Computed values

Crystal	Case	Functional	Remark	log K for binding at 25 °C
the aqueous equilibrium [Ce(H2O)8]³⁺ + NH3 ⇌ [Ce(NH3)(H2O)8]³⁺	-	LC-ωPBE-D3(BJ)/SMD//B3LYP-D4 with no outer waters	the same calculation in ωB97M-V/SMD missed its lab check; the method's mean absolute error on like measurements is 8.8 log units	-0.4
the aqueous equilibrium [Ru(H2O)6]³⁺ + C6H4N3⁻ ⇌ [Ru(C6H5N3)(OH)(H2O)4]²⁺ + H2O	ligand, in any protonation state: benzotriazole	ωB97M-V/C-PCM//B3LYP-D4 with no outer waters	the same calculation in ωB97M-V/SMD missed its lab check	35.4